Within DFT (PBE), an ultrathin sheet of AlGaIn4Se6 (remark: doubtful) is found to have an ionization energy of 6.0 eV.
A sheet of HfSSe was studied in HSE06 hybrid DFT, where its ionization energy equals 6.4 eV.